DFT results

crystal & system & functional & remark & result \\
\hline
F-modified Al(111) (21.8 F nm⁻² added to the bare surface) & recoil ejection of AlF from the surface, recoil of 12.74 eV along the outward normal given to the entire AlF group with the ligands it shares with neighbours, 3 Al–Al, 5 Al–F and 1 F–Al bonds to the surface, Al 1.01 Å beneath the top atom, cell area 0.83 nm², 0 K, one trajectory, leaving fragment counted as the kicked atoms and ligands that stayed on, excluding any that detached & r²SCAN molecular dynamics & - & sphere-projected magnetic moment of the leaving fragment at 85.7 fs 0.00 μ_B; sphere-projected magnetic moment of the leaving fragment at 111.96 fs 0.00 μ_B; sphere-projected magnetic moment of the leaving fragment at 137.9 fs 0.00 μ_B; sphere-projected magnetic moment of the leaving fragment at 163.4 fs 0.00 μ_B; sphere-projected magnetic moment of the leaving fragment at 187.22 fs 0.00 μ_B \\
fluorine-modified reconstructed m-HfO$_{2}$(001), with O replaced by 2 F (5.7 per 100 Å²) & recoil ejection of HfF from the surface, outward-normal kick to HfF (3× Hf-O, 3× Hf-F surface bonds, Hf at −1.69 Å relative to the highest atom), 1.06 nm² cell area, 0 K, one trajectory, 12.41 eV recoil, fragment comprising the kicked atoms and ligands that remained bound to them, less any that dissociated & r²SCAN molecular dynamics & may be off, as the trajectory didn't conserve energy well & sphere-projected magnetic moment of the leaving fragment at 15.74 fs 0.00 μ_B; sphere-projected magnetic moment of the leaving fragment at 32.63 fs 0.00 μ_B; sphere-projected magnetic moment of the leaving fragment at 49.09 fs 0.00 μ_B; sphere-projected magnetic moment of the leaving fragment at 69.67 fs 0.00 μ_B; sphere-projected magnetic moment of the leaving fragment at 99.67 fs 0.00 μ_B; sphere-projected magnetic moment of the leaving fragment at 138.33 fs 0.00 μ_B \\
initially bare wurtzite ZnO(10-10), then modified (O replaced by 2 Cl: 1.5 per nm²) & recoil ejection of ZnCl from the surface, kick along the outward normal to the group ZnCl as a whole with ligands that it shared with its neighbours, which has 2 Zn-O, 1 Zn-Cl and 2 Cl-Zn bonds to the surface and whose Zn lies 2.85 Å below the highest atom, 1.34 nm² cell at 0 K, one trajectory after a recoil of 6.541 eV, the departing fragment being the kicked atoms with any ligands that hung on them, less any that have broken away & r²SCAN molecular dynamics & - & sphere-projected magnetic moment of the leaving fragment at 15.69 fs 0.00 μ_B; sphere-projected magnetic moment of the leaving fragment at 33.17 fs 0.00 μ_B; sphere-projected magnetic moment of the leaving fragment at 51.17 fs 0.00 μ_B; sphere-projected magnetic moment of the leaving fragment at 72.17 fs 0.00 μ_B; sphere-projected magnetic moment of the leaving fragment at 99.17 fs 0.00 μ_B; sphere-projected magnetic moment of the leaving fragment at 129.17 fs 0.00 μ_B \\
bare p(2×2) buckled-dimer (100) surface of silicon modified by adding 8.5 bromine atoms per square nanometer & recoil ejection of Br from the surface, kick along the outward normal to the Br atom, which has 1 Br-Si bond to the surface and is outermost, 1.18 nm² cell at 0 K, one trajectory after a recoil of 3.668 eV, the departing fragment being the kicked atoms with any ligands that hung on them, less any that have broken away & r²SCAN molecular dynamics & - & sphere-projected magnetic moment of the leaving fragment at 17.47 fs 0.00 μ_B; sphere-projected magnetic moment of the leaving fragment at 38.66 fs 0.00 μ_B; sphere-projected magnetic moment of the leaving fragment at 66.48 fs 0.00 μ_B; sphere-projected magnetic moment of the leaving fragment at 126.1 fs 0.08 μ_B; sphere-projected magnetic moment of the leaving fragment at 233.42 fs 0.06 μ_B; sphere-projected magnetic moment of the leaving fragment at 281.12 fs 0.08 μ_B \\
(100) surface of TiN, bare before 11.2 N per nm² were replaced by O & recoil ejection of TiO from the surface, kick along the outward normal to the group TiO as a whole with ligands that it shared with its neighbours, which has 4 Ti-O and 3 O-Ti bonds to the surface and whose Ti lies 0.88 Å below the highest atom, 0.71 nm² cell at 0 K, one trajectory after a recoil of 7.328 eV, the departing fragment being the kicked atoms with any ligands that hung on them, less any that have broken away & r²SCAN molecular dynamics & - & sphere-projected magnetic moment of the leaving fragment at 12.82 fs 0.88 μ_B; sphere-projected magnetic moment of the leaving fragment at 25.28 fs 1.12 μ_B; sphere-projected magnetic moment of the leaving fragment at 41.71 fs 1.23 μ_B; sphere-projected magnetic moment of the leaving fragment at 63.97 fs 1.93 μ_B; sphere-projected magnetic moment of the leaving fragment at 111.15 fs 2.47 μ_B; sphere-projected magnetic moment of the leaving fragment at 167.29 fs 2.52 μ_B \\
H-modified W(110) (21.2 H nm⁻² added to the bare surface) & recoil ejection of W from the surface, kick along the outward normal to the W atom, which has 10 W-W and 4 W-H bonds to the surface and lies 1.21 Å below the highest atom, 0.85 nm² cell at 0 K, one trajectory after a recoil of 10.82 eV, the departing fragment being the kicked atoms with any ligands that hung on them, less any that have broken away & r²SCAN molecular dynamics & - & sphere-projected magnetic moment of the leaving fragment at 216.29 fs 1.89 μ_B; sphere-projected magnetic moment of the leaving fragment at 308.64 fs 1.84 μ_B; sphere-projected magnetic moment of the leaving fragment at 387.36 fs 1.86 μ_B; sphere-projected magnetic moment of the leaving fragment at 468.47 fs 1.92 μ_B \\
a-SiO$_{2}$ with 2.1 OSiMe3 nm⁻² and 2.1 OH nm⁻² & recoil ejection of Si(OH)2 from the surface, outward-normal kick to Si(OH)$_{2}$ (2× Si-O surface bonds, Si at −4.83 Å relative to the highest atom), 1.45 nm² cell area, 0 K, one trajectory, 17.43 eV recoil, fragment comprising the kicked atoms and ligands that remained bound to them, less any that dissociated & r²SCAN molecular dynamics & may be off, as the trajectory didn't conserve energy well; a learned potential made the glass & sphere-projected magnetic moment of the leaving fragment at 7.37 fs 0.00 μ_B; sphere-projected magnetic moment of the leaving fragment at 14.98 fs 0.00 μ_B; sphere-projected magnetic moment of the leaving fragment at 24.79 fs 0.00 μ_B; sphere-projected magnetic moment of the leaving fragment at 35.83 fs 0.00 μ_B; sphere-projected magnetic moment of the leaving fragment at 49.29 fs 0.00 μ_B; sphere-projected magnetic moment of the leaving fragment at 65.87 fs 0.00 μ_B \\